[r²SCAN+rVV10] C14H14F6N2O6S2 (space group P-1): electron density of states mass = 14 m_e, effective density of conduction states at 300 K = 1.3e+21 per cm³, distance to the next conduction band = 1.42 eV, hole mass = 10 m_e, hole density of states mass = 9.5 m_e, effective density of valence states at 300 K = 7.3e+20 per cm³
[r2SCAN meta-GGA] Ru2RaO6 (space group P-31m): electron density of states mass = 7.5 m_e, effective density of conduction states at 300 K = 5.1e+20 per cm³, distance to the next conduction band of its spin = 0.21 eV, hole mass = 1.2 m_e, hole density of states mass = 2.1 m_e, effective density of valence states at 300 K = 7.4e+19 per cm³